Compound, Space group, Theory, Calculated band gap [eV]
CoCu2, Cmcm, r2SCAN, 0.0